crystal  method  distance to the nearest Cu atom (at its lowest site) [Å]  height above the clean surface's outermost atom (at its lowest site) [Å]  Bader charge (at its lowest site) [e]  magnitude of its Hirshfeld spin moment (at its lowest site) [μB]
a single Na adatom on Cu(110)  r2SCAN+rVV10  2.94  1.91  0.82  0.00